monoclinic AgCu2Sn4 (space group C2/m)
functional: r2SCAN+SOC
calculated energy gap: 0.00 eV

triclinic C4H5BrClN3 (space group P-1)
functional: HSE06+D3(BJ)
calculated energy gap: 3.46 eV